DFT results

| compound | space group | functional | net magnetization [μB per atom] |
|---|---|---|---|
| KCa6Bi2SeCl5 | I4mm | r2SCAN | 0.0 |
| Mn5GaN2 | Cmmm | r2SCAN | 0.0 |
| SrZr2N3 | P-3m1 | r2SCAN | 0.0 |
| NaSi | P42/nmc | r²SCAN+rVV10 | 0.0 |